[r²SCAN+rVV10] hydroxyl-terminated α-Al2O3(0001) (15.3 μ-OH/nm²), band of the rock of SiH2 bonded to Cl and O (mixed with the antisymmetric Al-O stretch of O bonded to two Al and Si; one mode per cell) at the reacting site after the step O-H* + SiH2Cl2 → O-SiH2Cl* + HCl, 1.4 nm² per periodic cell (remark: not checked against measurements; the product may have lower forms): IR intensity per cell from the dynamic dipole normal to the surface = 1.8 km/mol
[r²SCAN+rVV10] CaMgSi2O6 with an amorphous structure, one N2 molecule (remark: not checked against measurements; a learned potential made the glass): solution energy E_sol at the lowest-energy site (gas-phase reference, negative = bound, median over 5 simulation cells) = 0.49 eV, dissolution energy at the most favorable site including zero-point energy (referenced to the free gas, negative for binding, median across 5 cells) = 0.56 eV
[PBEsol on HSE06 geometries] β-silicon carbide, magnesium at the silicon position, 3C polytype, charge +1, spin 3/2, about Td symmetry, nucleus: Si with 4 C at 1.88 to 1.89 Å, 3.42 Å from the atom with the most spin, mean of 12 alike: atomic spin population (Voronoi partitioning) = 0.000 electrons
[r2SCAN meta-GGA] molybdenum disilicide (I4/mmm), vacancy-mediated migration of iron, Mo-site substitutional–vacancy pair, vacancy also on the Mo site: Bader charge of Fe in the lowest-energy configuration = 0.08 e, μ(Fe) in the lowest-energy state = 1.82 μ_B, relaxation volume in the lowest-energy state = -6.4 Å3, closest Fe-Si contact in the lowest-energy structure = 2.54 Å, closest Fe-Mo contact in the lowest-energy structure = 3.19 Å
[r²SCAN ΔSCF on HSE06 geometries] GaN with Si3N4 films on its polar faces, Ga atom (bonded to 4 N at 1.84 to 2.03 Å; 1.8 Å from the defect's centre; 1.3 Å into the GaN from the interface at the N face (000-1) of GaN) at an N dangling bond (backed by three Ga) (charge -1; 0.8 Å into the GaN from the interface at the N face (000-1) of GaN) in a stack (remark: atoms' shifts narrowly missed their lab check; one small model of the interface): Ga 2p CLS vs. the mean BE in the defect-free GaN interior = -0.42 eV
[G0W0@ωB97X-D3(BJ)//ωB97X-D3(BJ)] gaseous LaCl3(NHMe2), name: trichloro(dimethylamine)lanthanum (remark: not checked against measurements): ionisation energy of occupied level 7, counted from the highest, degenerate levels grouped = 14.7 eV, ionisation energy of occupied level 8, counted from the highest, degenerate levels grouped = 15.4 eV, ionisation energy of occupied level 9, counted from the highest, degenerate levels grouped = 16.7 eV, ionisation energy of occupied level 10, counted from the highest, degenerate levels grouped = 17.1 eV, ionisation energy of occupied level 11, counted from the highest, degenerate levels grouped = 18.4 eV, ionisation energy of occupied level 12, counted from the highest, degenerate levels grouped = 22.5 eV
[one-shot HSE06 on r²SCAN+rVV10 orbitals and geometries] m-ZrO2 (010) slab in vacuum (P21/c, 6 cation layers), adsorbate density 2 H2O/27 Å² on each face (remark: not checked against measurements; sensitive to the arrangement of H): change in ionization potential relative to the bare film (from the bulk VBM, averaged over both surfaces) = -2.01 eV
[optB88-vdW//rev-vdW-DF2] AlCl2F(ads) → AlClF(ads) + Cl(ads) on Al-terminated D023-ZrAl3(110) (remark: this method puts whole depositions too far uphill): ΔE_rxn (species adsorbed separately) = 0.09 eV
[HSE06 ΔSCF on r²SCAN geometries] HZO (Pc), aluminum-lanthanum pair (Al_{Hf}–La_{Hf}), polar orthorhombic phase, Hf and Zr in alternate (001) planes, charge -2, atom: Al with 5 O at 1.83 to 2.15 Å, part of the defect (remark: such values missed their lab check, which had only other elements): Al 2p core-level binding energy shift relative to substitutional Al on the Hf site in charge state -1 = -0.22 eV
[r²SCAN+rVV10] bare InP(110), reaction AsH3(g) → AsH2* + H* (dissociative adsorption; AsH2 goes to the In atom and H to the P atom) at two top atoms that face each other across a trough (bare In and bare P), A_cell = 1.47 nm² (remark: its k-points omit Γ, so the gap may be too wide): computed thin-slab band gap including surface states before the reaction = 1.96 eV, computed energy gap of the thin slab including surface states at the reaction's saddle point = 1.91 eV, computed band gap E_g of the thin slab with its surface states in the product-adsorbed configuration = 1.84 eV
[PBEsol with a finer k-mesh on r²SCAN+rVV10 geometries] wurtzite-type Al0.67Sc0.33N(0001) capacitor with Ti-terminated TiN(111) electrodes at zero bias, 8 cation planes thick, ordered alloy with zigzag chains of the rarer cation, rock-salt TiN strained to fit the film, single domain, with Si in place of all the outermost cations at its top interface, polarized away from the top interface (remark: the same calculation in HSE06 missed its lab check; the electrode is strained by up to 5.6%; an interface reacted; carriers spilled into the film in r2SCAN+rVV10, so barriers and fields reflect a pinned band edge, not the interface): n-type SBH (polarization away from the interface) = -0.46 eV, Φ_n (P pointing toward the interface) = 1.63 eV, hole Schottky barrier height with polarization pointing away from the interface = 3.50 eV, p-type Schottky barrier with polarisation pointing towards the interface = 1.41 eV
[RPBE//r²SCAN+rVV10] fluorinated β-Ga2O3(010) with 11.6×10¹⁴ F/cm², ligand transfer F* + SiCl(CH3)3 → Cl* + SiF(CH3)3, which hands Cl to a top Ga atom (originally bonded to 3 F and 2 O), 1.37 nm² slab cell (remark: r2SCAN+rVV10 missed its lab check on barriers; the surface is metastable, as it has a lower form): intrinsic barrier from the adsorbed state = 0.65 eV, apparent activation barrier relative to the separated reactants = 0.86 eV, reverse barrier height referenced to the adsorbed products = 1.14 eV
[HSE06 ΔSCF on r²SCAN geometries] amorphous In-Ga-Zn oxide (In:Ga:Zn = 2:1:1), In atom (with a share of the trapped electrons; neighbours O at 2.13, 2.16, 2.24 and 2.28 Å; nearest metal Zn at 2.85 Å; 1.81 Å from the defect) at an O vacancy (charge 0; the missing O was bonded to 3 In and 1 Zn; nearest metals In at 1.8 Å, Zn at 2.1 Å, In at 2.3 Å, In at 2.3 Å and Ga at 3.3 Å) (remark: not checked against measurements; a learned potential made the glass): In 3d core-level binding energy shift relative to the In average in the defect-free film = -0.36 eV
[rev-vdW-DF2//r²SCAN+rVV10] dimerized Si(100)-(2×1) with one terminal Si-H bond per dimer atom, etch step (*Si)2(*SiH)Si• + Br2(g) → (*Si)2(*SiH)SiBr + Br(g) (the dangling bond taking Br from Br2), A_cell = 1.18 nm² (remark: r2SCAN+rVV10 missed its lab check on barriers; no saddle was found; semilocal DFT tends to lower or remove radicals' barriers): maximum energy increase from any state to any later state along the reaction path, counting desorption = 0.71 eV
[HISS] wurtzite aluminum nitride, platinum at the aluminum position, spin-polarized, total moment 1 μB at charge state +2 and 2 μB at charge state +1 (remark: such barriers missed their lab check, and real ones can be far lower): activation barrier for capture of a hole at charge +1, Marcus model = 0.02 eV
[harmonic transition-state theory on r²SCAN+rVV10//rev-vdW-DF2] reaction Ni(dmap)2* → Ni(dmap)* + dmap* on Ni/Si-terminated NiSi(111) precovered with 3.9 I per nm², 1.54 nm² cell, dmap: 1-dimethylamino-2-propoxide (remark: the same calculation in rev-vdW-DF2 missed its lab check on clean surfaces' barriers; may be too fast, as any rise to the separated fragments isn't counted): lg(k_fwd/s⁻¹) at 200 °C = 6.9, lg(k_fwd/s⁻¹) at 300 °C = 7.9, lg(k_fwd/s⁻¹) at 400 °C = 8.7
[RPBE//rev-vdW-DF2] the reaction RhCl(PF3)2* → RhCl(PF3)* + PF3* on Rh(211) precovered with 7.9 NH per nm², 1.78 nm² cell (remark: an adsorbed state may be short-lived; it may split as it lands; the saddle has no imaginary mode on a rigid slab): transition-state energy relative to the adsorbed reactant = 1.10 eV
[PBEsol ΔSCF on r²SCAN+rVV10 geometries] bare monoclinic HfO2(001), F atom (bonded to 2 Hf of the surface) of reacted BF3 (split into BF2 (on Hf and O) and F (on Hf)), coverage 0.95 per nm² (remark: not checked against measurements; the surface is metastable, as it has a lower form; other products may be lower): ΔBE(F 1s) vs. F bonded to B in BF3(g) = -4.27 eV
[ωB97X-D3(BJ)] gaseous Zr(NMe2)3(SMe)⁻, doublet, anion of: tris(dimethylamido)(methanethiolato)zirconium: ZPE = 7.622 eV
[RPBE//rev-vdW-DF2] AlHF2(a) → AlHF(a) + F(a) on the Ir(111) facet (remark: no saddle was found on the path): apparent activation energy along the proposed path, relative to the reactant in the gas phase = -0.84 eV
[r²SCAN+rVV10//rev-vdW-DF2] Me-amd adsorbed on Si-terminated NiSi2(111) precovered with 5.2 CH3 per nm², 1.15 nm² cell, Me-amd: N,N'-dimethylacetamidinate (remark: the same calculation in rev-vdW-DF2 missed its lab check on clean surfaces): formation energy referenced to gas-phase CH4, NH3 and H2 = 3.90 eV, adsorption energy penalty vs. the clean surface (positive = weaker binding) = 0.42 eV
[r²SCAN+rVV10//rev-vdW-DF2] the reaction CF3C(O)CHC(CF2)OH* → CF2C(O)CHC(CF3)O* + H* on Al/Cu-terminated η2-CuAl(001) (axes b < c < a) (remark: the same calculation in rev-vdW-DF2 missed its lab check; the surface itself rearranges): transition-state energy relative to the adsorbed reactant = 0.69 eV
[HSE06 on r²SCAN geometries] AlSb (F-43m), Sb on Al's site at the Al core of the 90° Shockley partial, Burgers vector 1/6⟨112⟩, line along ⟨110⟩, glide plane (111), core structure: glide set, with the double-period reconstruction, one defect per 17.5 Å of line (remark: not checked against measurements): stable q (core site, E_F − E_V = E_g/2) = 1 e, ground-state charge of the defect in bulk material away from the dislocation, E_F at the middle of the band gap = 1 e, (+2/+1) transition level above the bulk valence band maximum for the defect in bulk material = 0.52 eV, (+1/0) transition level above the bulk valence band maximum for the defect in bulk material = 0.91 eV, (0/-2) transition level above the bulk valence band maximum for the defect in bulk material = 1.73 eV
[r2SCAN meta-GGA] non-crystalline In–Ga–Zn oxide with [In]:[Ga]:[Zn] = 4:1:1, O atom (bonded to 4 In; 3.89 Å from the defect) at two interstitial H from a split H2 (charge 0; as one H on metal and a hydroxyl; the metals nearest to either H are In at 1.8 Å, In at 2.6 Å, In at 2.6 Å, In at 2.6 Å and In at 2.7 Å) (remark: such values missed their lab check; a learned potential made the glass; the sign means little, as η is near 1): ¹⁷O quadrupole coupling C_Q (eQV_zz/h) = -1.30 MHz, asymmetry parameter η of the electric field gradient tensor = 0.91